Calculated properties

Sr2AuIn6 [P-3], neutral In vacancy, 27-atom host supercell
functional: r2SCAN+SOC
density of states N(E) averaged over approximately EF ± 0.4 eV: 0.445 states/eV per atom

β-BaZrF6(110), slab thickness = 12.6 Å
functional: HSE06
mean nearest-neighbor separation: 2.133 Å
extent of the slab's atomic coordinates along the surface normal: 11.90 Å
minimum interatomic distance: 2.008 Å

Co2PtCu4Al3 [P3m1], neutral antisite Cu on the Co sublattice (11-fold site), 30-atom host supercell
functional: r2SCAN
mean outward displacement of first-shell atoms from the defect site: 0.008 Å
maximum displacement of a host atom from its unrelaxed position: 0.068 Å

InGa4As5 [I-4m2], (100) surface, 8.1 Å film
functional: vdW-DF3-opt1
CBM depth below vacuum: 4.1 eV

Pd6AuCu2Sn3 [Pmmm], Ga substituting for Cu, 25% Ga
functional: LDA
density of states N(E) averaged over approximately EF ± 0.4 eV: 0.435 states/eV per atom

YAg5Al7 [C2], substitutional Ge impurity at the Al site (next to 6 Ag, 7 Al and 1 Y), 1 of 14 replaced
functional: r2SCAN
energy of substitution: 0.4 eV

Ti2Ta2Co [I4/mmm]
functional: HSEsol
degree of spin polarisation around EF: 10.29 %
largest on-site spin moment: 1.600 μ_B

CoAs2O6(11-20) [P-31m], slab thickness = 9.6 Å
functional: PET-OMat-S (machine-learned potential)
remark: not the ground state
specific surface energy: 1.1 J/m^2

Sr2LaCu9 [C2/m], Zn substituting for Cu (site 3 of 3), 1 in 27
functional: HSE06
remark: doubtful: it includes the strain energy of another functional's geometry
energy of substitution: -0.3 eV

BaAl2S4, (100) film, about 8 Å thick (on the ordered crystal's own axes), with Se for the outermost S
functional: r2SCAN
E_vac − E_VBM: 6.4 eV

Sc4CdAg [Cmmm]
functional: r2SCAN
density of states N(E) averaged over approximately EF ± 0.4 eV: 1.333 states/eV per atom
enthalpy of mixing ΔH_mix from the I4/mmm end members Sc2Cd and Sc2Ag: 13.58 meV atom⁻¹

YRhPt2 [P4/mmm], neutral Y vacancy, 32 atoms per supercell, pure elements as reference
functional: HSE06
remark: doubtful: it includes the strain energy of another functional's geometry
ΔEf: 5.8 eV